compound & symmetry & case & functional & remark & energy of formation [eV] \\
\hline
Ti6VSb2 & P-62m & neutral Sb vacancy, 27-atom cell, from the pure elements & mBEEF & doubtful: it includes the strain energy of another functional's geometry & 3.66 \\
ordered MoS1.5Te0.5 & C2/m, No. 12 & neutral Mo-site vacancy (next to 4 S and 2 Te), 24-atom supercell, referenced to the pure elements & DFT-HSE06 & doubtful: it includes the strain energy of another functional's geometry & 5.44 \\
Zr2TiPdNi3As4 & P1, No. 1 & neutral H interstitial, 33-atom supercell, referenced to the pure elements & rev-vdW-DF2 & doubtful: it includes the strain energy of another functional's geometry & 0.59 \\
Y6GeP2Se3 & P-1, No. 2 & neutral antisite P on the Se sublattice (site 2 of 2), 36-atom supercell, referenced to the pure elements & r2SCAN+rVV10 & - & 0.54 \\
NbPt9Zn2 intermetallic & P4/mmm, No. 123 & neutral Pt-site vacancy (site 3 of 4), 24-atom supercell, referenced to the pure elements & DFT-PBEsol & - & 1.87 \\
ordered AlP0.25As0.25Sb0.5 & I-4, No. 82 & neutral Sb-site vacancy (site 2 of 2), 40-atom supercell, referenced to the pure elements & r2SCAN+D3(BJ) & - & 4.20 \\
strontium nickel germanide SrNi2Ge & P63/mmc, No. 194 & neutral interstitial Sr, 32-atom supercell, referenced to the pure elements & DFT-PBEsol & - & 2.72 \\
r-boron nitride & - & neutral H interstitial, 50-atom cell, B-rich growth conditions & DFT-HSE06 & doubtful: it includes the strain energy of another functional's geometry & 3.55 \\
rubidium sodium oxide RbNaO & P4/nmm, No. 129 & neutral Rb-site vacancy, 24-atom supercell, referenced to the pure elements & DFT (LDA) & doubtful: it includes the strain energy of another functional's geometry & 2.21 \\
Y5Rh2Pt intermetallic & Fmmm, No. 69 & neutral interstitial Y, 32-atom supercell, referenced to the pure elements & MS-B86bl & doubtful: it includes the strain energy of another functional's geometry & 2.85 \\
TiRh2Sn intermetallic & I4/mmm, No. 139 & neutral Rh-site vacancy, 32-atom supercell, referenced to the pure elements & DFT-r2SCAN & - & 1.62 \\
KB2SbO6 & R-3, No. 148 & neutral interstitial O, 40-atom supercell, referenced to the pure elements & BLYP & doubtful: it includes the strain energy of another functional's geometry & 1.99 \\
Cu2HgSiSe2Te2 & Fmm2 & neutral Si vacancy, 32-atom cell, from the pure elements & DFT-HSE06 & doubtful: it includes the strain energy of another functional's geometry & 3.32 \\
AgCuAsO4 & I-4, No. 82 & neutral antisite Cu on the Ag sublattice, 28-atom supercell, referenced to the pure elements & MACE-MPA-0 (machine-learned potential) & - & -0.16 \\
vanadium hafnium niobium carbide VHfNbC3 & P3m1, No. 156 & neutral vanadium-site vacancy, 24-atom supercell, referenced to the pure elements & optPBE-vdW & doubtful: it includes the strain energy of another functional's geometry & 5.60 \\
La2Ir4CuAs3 & P-4m2 & neutral As vacancy (4-fold site), 40-atom cell, from the pure elements & DFT-r2SCAN & - & 3.52 \\